Calculated properties

FeIr3 (Pm-3m) was studied in PBEsol+DMFT, where its maximum long-time d-shell magnetic moment in the paramagnetic phase equals 1.145 μB and its largest instantaneous d-shell magnetic moment equals 2.167 μB. a (10-10)-oriented Mg3NiIn3Ge2 surface (No. 189) (6.3 Å thick) was studied in DFT (PBEsol), where its γ_surf equals 0.7 J m-2. The (111) surface of CoPt3 (Pm-3m) (4.4 Å film) was studied in optB88-vdW, where its average DOS within approximately ±0.2 eV of the Fermi level equals 1.532 states/eV per atom, its spin polarization around the Fermi energy equals -45.42 % and its maximum site-projected spin moment equals 2.068 μB. NbTi2Mo2S10 (No. 8) was studied in r2SCAN+D3(BJ), where its average volume per atom equals 19 Å³/atom. Substitutional hydrogen on the oxygen site (H_O) (site 2 of 5) in Li4MoO5 (No. 2) (1/20 substitution) was studied in DD-PBE0 (remark: doubtful: differences from other cells or methods may come from unequal k-meshes, smearings or other settings), where its maximum site-projected spin moment equals 0.552 μB. Within DFT-LDA, Au6Ag5Cu (Immm) is found to have an average DOS within approximately ±0.4 eV of the Fermi level of 0.266 states/eV per atom. A neutral N interstitial in Pt9Sn2Sb (P4/mmm) (24-atom cell, from the pure elements) was studied in PET-OMat-S (machine-learned potential), where its E_form equals 3.7 eV. a (010)-oriented InCu3O2 surface (No. 64) (11.0 Å thick) was studied in GAM, where its CBM depth below vacuum equals 4.0 eV. A neutral platinum-site vacancy (V_Pt) in PtPd4Cu3 (No. 51) (32 atoms/cell) was studied in BEEF-vdW, where its average DOS within approximately ±0.4 eV of the Fermi level equals 0.956 states/eV per atom. Within PET-OMat-S (machine-learned potential), a (11-20)-oriented Ru2PtNiAl4 surface (No. 166) (6.3 Å thick) is found to have a γ_surf of 1.8 J m-2. The (010) surface of RbHS (rubidium bisulfide) (No. 11) (10.1 Å thick) was studied in GW (G0W0 from r2SCAN) (remark: doubtful), where its computed band gap equals 6.0 eV. a (001)-oriented Sr3Au2Sn2 surface (No. 12) (7.6 Å thick) was studied in r2SCAN+D3(BJ)-ATM, where its computed band gap equals 0.0 eV. Within HSE03, a (010)-oriented NbPd2 surface (No. 71) (7.8 Å thick) is found to have a computed band gap of 0.0 eV. Within HSEsol, a (11-20)-oriented AuIn2Sn2Sb surface (No. 166) (10.8 Å thick) is found to have a computed band gap of 0.0 eV. The (101) surface of Ba9In4 (I4/m) (5.4 Å film) was studied in PET-OMAD-S (machine-learned potential), where its γ_surf equals 0.3 J m-2. Within HISS, a neutral titanium-site vacancy (V_Ti) in TiTa2Nb6 (No. 12) (36 atoms/cell) is found to have an average DOS within approximately ±0.4 eV of the Fermi level of 1.065 states/eV per atom. A neutral phosphorus-site vacancy (V_P) (next to 2 Al and 2 Ga) in Ga3Al4P7 (No. 146) (28 atoms/cell) was studied in HSE06 hybrid DFT, where its computed max. energy gap near EF equals 1.155 eV, its computed HOMO-LUMO gap equals 0.482 eV, its total spin moment per cell equals 1 μB and its maximum site-projected spin moment equals 0.140 μB. Within DFT-LDA, MgCu2O3 (No. 59) (remark: doubtful: the cells may be in different spin or electronic states, so their differences needn't come from the stated change) is found to have an average DOS within approximately ±0.4 eV of the Fermi level of 0.356 states/eV per atom. Within HSE06 hybrid DFT, a (110)-oriented MgBeSe2 surface (No. 122) (6.0 Å thick) is found to have a computed Eg (direct) of 3.373 eV. Neutral interstitial neon (Ne_i) in Y2Sn3Sb (No. 141) (24 atoms/cell) was studied in DFT (PBEsol), where its average DOS within approximately ±0.4 eV of the Fermi level equals 0.345 states/eV per atom. a (11-20)-oriented CsRbAuCl surface (No. 160) (12.0 Å thick) was studied in HSE06 hybrid DFT, where its computed band gap equals 3.1 eV. a (010)-oriented ZrMoGe surface (No. 62) (3.5 Å thick) was studied in PET-MAD-S 1.6 (machine-learned potential), where its γ_surf equals 2.2 J m-2. A neutral arsenic-on-antimony antisite defect (As_Sb) in ordered In0.75Ga0.25As0.75Sb0.25 (No. 25) (32-atom supercell, referenced to the pure elements) was studied in SevenNet-0 (machine-learned potential), where its E_form equals -0.3 eV. Within DFT (PBEsol), substitutional cobalt on the iron site (Co_Fe) in L12 Fe3Ga (1/24 substitution) is found to have an average DOS within approximately ±0.4 eV of the Fermi level of 0.680 states/eV per atom, a spin polarization around the Fermi energy of -24.05 %, a total spin moment per cell of 54.42 μB and a maximum site-projected spin moment of 2.387 μB. Substitutional yttrium on the titanium site (Y_Ti) in NiAs-type titanium(II) selenide (1/18 substitution) was studied in DFT (PBEsol), where its average DOS within approximately ±0.4 eV of the Fermi level equals 0.639 states/eV per atom. Within DFT (PBEsol), Ag2InSbSe4 (Aem2) is found to have an average volume per atom of 28 Å³/atom. Within WC, a neutral selenium-site vacancy (V_Se) (site 5 of 6) in Cd5ZnSe6 (No. 1) (24-atom supercell, referenced to the pure elements) (remark: doubtful: it includes the strain energy of another functional's geometry) is found to have an E_form of 2.8 eV. a (010)-oriented Na2Cu2ZrS4 surface (No. 12) (7.4 Å thick) was studied in HSE06 hybrid DFT, where its computed Eg (direct) equals 2.394 eV. Within MACE-MPA-0 (machine-learned potential), Ru4IrCo5 (No. 156) is found to have a C44 of 102.2 GPa and a ν (Hill average) of 0.283. Within OFR2, substitutional bismuth on the tellurium site (Bi_Te) (site 2 of 3) in Ba2GaTe4 (No. 11) (1/16 substitution) (remark: doubtful: the k-mesh, or the interpolation on it, may be too coarse) is found to have an average DOS within approximately ±0.4 eV of the Fermi level of 0.284 states/eV per atom. Hg2Zn3S5 (Imm2) was studied in HSE06 hybrid DFT, where its computed Eg (direct) equals 1.633 eV. The neutral magnesium self-interstitial (Mg_i) in Mg3CuAl3Ge2 (No. 157) (27-atom supercell, referenced to the pure elements) was studied in HSE06 hybrid DFT (remark: doubtful: it includes the strain energy of another functional's geometry), where its E_form equals 2.8 eV.